First-principles data

Q: What does RPBE//rev-vdW-DF2 give for the reaction C2H2* → CHC* + H* on Si-terminated TaSi2(10-12)?
A: The activation barrier relative to the adsorbed reactant is 1.03 eV and the saddle-point energy with respect to the gaseous reactant is -0.95 eV.